First-principles data

[LDA] Ga2AlBP4 in Cm, No. 8 (remark: doubtful: it includes the strain energy of another functional's geometry): formation energy from the elements = -0.32 eV per atom
[r²SCAN+D3(BJ)] ordered MoS1.5Te0.5 in Cm, No. 8: formation energy from the elements = -0.85 eV per atom
[PBE] Cd4Zn4Se3Te5 in Pm (remark: doubtful: it includes the strain energy of another functional's geometry): formation energy from the elements = -0.50 eV per atom
[PBEsol+D3(BJ)] ordered Ba0.5Sr1.5S3 in Imm2, No. 44: formation energy from the elements = -1.98 eV per atom
[PBE] In2GaN3 in Cm, No. 8: formation energy from the elements = -0.03 eV per atom
[MACE-MPA-0 (machine-learned potential)] Ta6CN2 in P312, No. 149: formation energy from the elements = -0.79 eV per atom
[PBEsol] InAlO3 in Cm, No. 8: formation energy from the elements = -2.25 eV per atom
[revPBE] ZrMoN2 in P-6m2 (remark: doubtful: it includes the strain energy of another functional's geometry): formation energy from the elements = -0.96 eV per atom
[r²SCAN+rVV10] VNi3Te8 in C2/m, No. 12 (remark: doubtful: it includes the strain energy of another functional's geometry): formation energy from the elements = -0.26 eV per atom
[PET-OMAD-S+D3(BJ) (machine-learned potential)] ordered HfSnSe1.5S2.5 in Cm, No. 8: formation energy from the elements = -1.00 eV per atom
[PBEsol] ordered Sn0.2Ge0.8Se0.4Te0.6 in Cm, No. 8: formation energy from the elements = -0.18 eV per atom
[PBEsol] Sr2ZrSnO6 in I4/m, No. 87: formation energy from the elements = -2.89 eV per atom